DFT results

formula	system	functional	remark	shortest N_ads–W_surf bond distance [Å]
atomic N adsorbed on bare tetragonal W2N(001), of the β-Mo2N type	coverage 0.68 per nm²	vdW-DF2	the surface is metastable, as it has a lower form	1.99